At the PET-MAD-S 1.6 (machine-learned potential) level, CaRuCuSi2 (calcium ruthenium copper silicide) (I-4m2) shows a ΔH_f of -0.56 eV per atom.
At the PBEsol+DMFT level, Mo substituting for Zr in CaZr2Pd9 intermetallic (P4/mmm) (1 in 4) shows a maximum PM-phase persistent d-shell moment of 0.566 Bohr magnetons and a largest instantaneous d-electron local moment of 1.982 Bohr magnetons.
According to r²SCAN, Ag substituting for Au (site 5 of 7) in Pd2Au7CuSn6 (Pm) (7.14% Ag) (remark: doubtful: the cells may differ in a second way, such as a distortion that only some of them made, so their differences needn't come from the stated change) has a lattice constant a of 7.722 angstrom, a b lattice parameter of 4.441 angstrom, a length of lattice vector c of 9.943 angstrom, a mean dopant-site bond length (CN = 10) of 2.943 angstrom and a relative change in volume per atom of 2.084 %.
At the HSE06 level, Cd4HgS3Se2(010) surface (Imm2) (10.5 Å film) shows an average nearest-neighbor distance ⟨d_NN⟩ of 2.546 angstrom, a geometric slab thickness excluding atomic radii of 8.790 angstrom and a smallest interatomic separation of 2.497 angstrom.
At the PBEsol level, RbMgAuTe2 (rubidium magnesium gold telluride) (Cmme) (remark: doubtful) shows an electron effective mass of 0.35 m₀.
At the HSE06 level, the (001) surface of MgZr2N3 (Pnma) (4.8 Å film) shows a work function φ of 2.77 eV.
According to PBEsol, a neutral F vacancy defect in Cs2NaTiF6 (cesium sodium titanium fluoride) (Fm-3m) (30-atom cell) has an average DOS within approximately ±0.4 eV of the Fermi level of 0.426 states/eV per atom, a near-E_F spin polarization of 97.28 %, a net spin magnetic moment per cell of 4 Bohr magnetons and a largest single-site spin moment (m_max) of 0.974 Bohr magnetons.
According to B1WC, a neutral O interstitial in Hf4SSeTe6 (Pm) (24-atom cell) has a calculated widest DOS gap near the Fermi level E_F of 0.603 eV and a calculated HOMO-LUMO gap of 0.603 eV.
At the r²SCAN level, the (11-20) facet of PdAl4Si (palladium aluminum silicide) (R-3m) (8.5 Å film) (remark: doubtful) shows an average DOS within approximately ±0.2 eV of the Fermi level of 0.344 states/eV per atom.
According to PET-OMat-S (machine-learned potential), Ta8Zn intermetallic (I4/mmm) has a lowest zone-center optical phonon frequency (negative if imaginary) of 67.16 1/cm.
According to PBEsol, Ni5As2 (Ibam) has a lowest zone-center optical phonon frequency (negative if imaginary) of 13.28 1/cm.
According to SOGGA, the (010) surface of SrAu2SnSe4 (I222) (7.9 Å film) has an electron affinity χ of 4.26 eV.
According to PBEsol, Hf substituting for Zr in Sc3ZrGe2C2 (P3m1) (1 in 4) has a substitutional energy of -0.05 eV.
According to vdW-DF-C09, the (001) facet of Ag5Se4 (silver selenide) (I4/m) (8.6 Å film) (remark: doubtful) has an average DOS within approximately ±0.2 eV of the Fermi level of 0.391 states/eV per atom.
As measured, CdS (P63mc) has an electron affinity of 4.5 eV. According to r2SCAN+D3(BJ), the (11-20) facet of CdS (cadmium sulfide) (R3m) (10.3 Å film) has an electron affinity χ of 4.16 eV.
At the HSE06 level, Al2TaNbO8 (aluminum tantalum niobium oxide) (P2) shows a calculated band gap E_g of 4.86 eV.